Computed values

BiAlBr6 in R-3 by PBEsol (remark: doubtful: two programs disagree under PBEsol) => imaginary part of the refractive index at 193 nm 0.429